First-principles data

| formula | space group | case | method | energy relative to the unstrained structure at 1% tensile strain [meV per atom] | energy relative to the unstrained structure at 2.5% tensile strain [meV per atom] | energy relative to the unstrained structure at 5% tensile strain [meV per atom] | energy relative to the unstrained structure at 7.5% tensile strain [meV per atom] | energy relative to the unstrained structure at 10% tensile strain [meV per atom] | energy relative to the unstrained structure at 12.5% tensile strain [meV per atom] |
|---|---|---|---|---|---|---|---|---|---|
| GaAs | No. 216 | ordered Sc-for-Ga substitution (1 per 8 Ga sites), neutral Ga7ScAs8 cell of symmetry F-43m, in tension along [111], other stresses relaxed | DFT-r2SCAN | 0.8 | 4.9 | 19.1 | 41.9 | 71.6 | 106.6 |